Simulation summary

Compound, Case, Method, Remark, Minimum Pt–Pt bond length [Å], Maximum bond distance r_max(Pt–Pt) [Å], Pt–Si(ads) bond length [Å]
adsorbate-free Pt (111) facet, "surface Pt atom (bonded to 9 Pt, and to Si of the adsorbate; 0.1 Å above the adsorbate-free surface's top heavy atom; one of 2 alike) beside reacted SiH2I2 (split into SiH (on Pt), H (on Pt) and 2 × I (on Pt)), surface coverage 0.94 nm⁻²", r²SCAN+rVV10, other products may be lower, 2.74, 2.91, 2.27